At the transition-state theory on HSE06-D3(BJ)//r2SCAN+rVV10 with a ωB97M-V cluster correction level, the reaction CH3* + H* → CH4(g) (recombinative desorption) at two top atoms that face each other across a trough (Ge-CH3 and Ge-H) on otherwise H-saturated Ge(110) (1.36 nm² cell) (remark: r2SCAN+rVV10 missed its lab check on barriers; a state with two lone dangling bonds may have a lower, spin-polarized form) shows a common logarithm of the rate constant in s⁻¹ for going from the path's initial state over the barrier at 300 °C of -11.2, a common logarithm of the rate constant in s⁻¹ for going from the path's initial state over the barrier at 400 °C of -7.5 and a common logarithm of the rate constant in s⁻¹ for going from the path's initial state over the barrier at 500 °C of -4.8.
According to transition-state theory on r2SCAN+rVV10, the reaction O-H* + SiH2Me2 → O-SiHMe2* + H2 (first ligand exchange) on α-cristobalite SiO₂(101) surface with 4.9 single silanol groups/nm² (1.63 nm² cell) (remark: this method missed its lab check on barriers) has a lg(k/s⁻¹) for passage over the barrier from the adsorbed state at 300 °C of -1.2 and a lg(k/s⁻¹) for passage over the barrier from the adsorbed state at 400 °C of 0.7.
According to transition-state theory on rev-vdW-DF2//r2SCAN+rVV10, the reaction O-H* + O-TiI3* → (O)2TiI2* + HI (later ligand exchange; following O-H* + TiI4 → O-TiI3* + HI; the grafted Ti is bonded to one O and one OH of the surface) on hydroxylated anatase TiO₂(001) with 4.7 terminal OH/nm² (1.28 nm² cell) (remark: r2SCAN+rVV10 missed its lab check on barriers) has a log₁₀ of the first-order rate constant for barrier crossing at 100 °C, in s⁻¹ of 8.8, a log₁₀ of the first-order rate constant for barrier crossing at 200 °C, in s⁻¹ of 9.5, a log₁₀ of the first-order rate constant for barrier crossing at 300 °C, in s⁻¹ of 9.9 and a log₁₀ of the first-order rate constant for barrier crossing at 400 °C, in s⁻¹ of 10.3.
According to transition-state theory on r2SCAN+rVV10, the etch step (*N)2(*NH)SiF + HF(g) + HF(g) → (*N)(*NH)SiF2 + *NH + HF(g) (HF breaking the Si-N back bond (to *N), with a second HF as the proton's relay) on β-Si₃N₄(0001) slab covered with 6.0 F/nm² and 6.0 NH/nm² (1.50 nm² cell) (remark: this method missed its lab check on barriers; the saddle may be that of another motion) has a log10 of the rate constant in s⁻¹ for passage from the adsorbed state through the TS at 25 °C of -3.8, a log10 of the rate constant in s⁻¹ for passage from the adsorbed state through the TS at 250 °C of 2.7 and a log10 of the rate constant in s⁻¹ for passage from the adsorbed state through the TS at 600 °C of 6.1.
At the transition-state theory on HSE06-D3(BJ)//r2SCAN+rVV10 level, the reaction Si-H* + SiH2(NEt2)2 → Si-NEt2* + SiH3(NEt2) (ligand's swap with surface hydrogen) on Si(100)-(2×1), with one H on each dimer atom (1.18 nm² cell) (remark: not checked against measurements; a higher saddle may lie on the way; a lower path may exist; crowded by its periodic images) shows a lg(k/s⁻¹) for passage over the barrier from the adsorbed state at 100 °C of -3.8, a lg(k/s⁻¹) for passage over the barrier from the adsorbed state at 200 °C of -0.4, a lg(k/s⁻¹) for passage over the barrier from the adsorbed state at 300 °C of 1.7 and a lg(k/s⁻¹) for passage over the barrier from the adsorbed state at 400 °C of 3.2.
At the transition-state theory on RPBE//r2SCAN+rVV10 level, the etch step Br2(g) → Br (on 1 O) + Br (on 1 Sn) (Br2 breaking its Br-Br bond) on pristine rutile SnO₂(110) (1.29 nm² cell) (remark: not checked against measurements; may be too low, as electrons may enter the slab's coarsely sampled conduction band; sensitive to the slab's thickness) shows a log10 of the rate constant in s⁻¹ for passage from the adsorbed state through the TS at 25 °C of 2.5 and a log10 of the rate constant in s⁻¹ for passage from the adsorbed state through the TS at 250 °C of 6.7.
At the transition-state theory on HSE06-D3(BJ)//r2SCAN+rVV10 level, the reaction O-AlBr2* + H2O → O-AlBr(OH)* + HBr (co-reactant's ligand exchange; following O-H* + AlBr3 → O-AlBr2* + HBr; the grafted Al is bonded to one O and two OH of the surface) on hydroxylated α-Al₂O₃(0001) surface (15.3 bridging OH nm⁻²) (1.37 nm² cell) (remark: r2SCAN+rVV10 missed its lab check on barriers; a lower path may exist; the products lie above the transition state; the saddle may be that of another motion) shows a common logarithm of the rate constant in s⁻¹ for the adsorbed reactant to cross the barrier at 300 °C of 8.6 and a common logarithm of the rate constant in s⁻¹ for the adsorbed reactant to cross the barrier at 400 °C of 9.4.
According to transition-state theory on r2SCAN+rVV10, the ligand transfer F* + SiHCl(CH3)2 → H* + SiFCl(CH3)2, which hands H to a top In atom (originally bonded to 3 O and 3 F) on fluorinated bixbyite In2O3(111), with 3.4 F per nm² (1.78 nm² cell) (remark: this method missed its lab check on barriers; the reagent may bind far more strongly at the surface's O) has a lg(k/s⁻¹) at 150 °C, reactant already adsorbed of 1.6, a lg(k/s⁻¹) at 250 °C, reactant already adsorbed of 3.7 and a lg(k/s⁻¹) at 350 °C, reactant already adsorbed of 5.1.
At the transition-state theory on HSE06-D3(BJ)//r2SCAN+rVV10 level, the reaction BH* → B* + H* (decomposition of an adsorbed fragment; the group's H moves to a surface Si atom that is two bonds from its site) bridging the two atoms of one dimer (Si and Si) on otherwise clean Si0.5Ge0.5(001)-2×1, strained to the lattice of Si (−2.0%) (2.36 nm² cell) (remark: r2SCAN+rVV10 missed its lab check on barriers; may be too high, as neighbouring dimers tilt alike at a saddle; one random arrangement of the alloy) shows a log₁₀ of the first-order rate constant for barrier crossing at 400 °C, in s⁻¹ of 0.6, a log₁₀ of the first-order rate constant for barrier crossing at 600 °C, in s⁻¹ of 3.5, a log₁₀ of the first-order rate constant for barrier crossing at 800 °C, in s⁻¹ of 5.3 and a log₁₀ of the first-order rate constant for barrier crossing at 1000 °C, in s⁻¹ of 6.6.